PET-MAD-S 1.6 (machine-learned potential) predicts that BaSrAg$_2$Sb$_2$ [P$\bar{3}$m1, trigonal] has an elastic stiffness coefficient c$_{44}$ of 23.69 GPa, a Poisson's ratio (Hill) of 0.236, a polycrystalline longitudinal sound velocity of 3.501 km s⁻¹, a S-wave velocity of the polycrystalline material of 2.057 km s⁻¹ and a Debye temperature Θ$_D$ from the average sound velocity of 218.2 K.